We ran DFT-r2SCAN on RbZn5 in P6/mmm and found that its DOS within ~0.2 eV of E_F is 0.392 states/eV per atom, its ħω_p (directional average) is 6.202 eV, its in-plane Drude plasma frequency is 4.482 eV, its bare c-axis plasma frequency ω_p,c is 8.674 eV, its product of resistivity and electron mean free path, averaged over directions is 11.78 10⁻¹⁶ Ω m² and its basal-plane resistivity scaling figure of merit (ρ_0λ) is 19.23 10⁻¹⁶ Ω m².

When TiPbS₃ in P4mm is calculated with PET-OMAD-S (machine-learned potential) (remark: doubtful: it relaxed to a cell whose proportions differ from the given one's by over 8%), the volume per atom is 22.4 Å³ per atom.

When AlSe in Fm-3m is calculated with DFT-r2SCAN (remark: doubtful: it includes the strain energy of another functional's geometry), the relative energy E_rel (reference: R3m structure) is 403.5 meV atom⁻¹.

When SnPb₂CdTe₄ in P2/m is calculated with PET-MAD-S 1.6 (machine-learned potential), the volume per atom is 32.6 Å³ per atom.